HSE06 at r²SCAN's lattice gives In incorporated on the Cd sublattice next to interstitial H in sphalerite-type CdTe (trigonal C_3v center, charge q = 0) a defect bond length d_H-In from a single-k-point calculation in the 64-site supercell of 1.776 Å.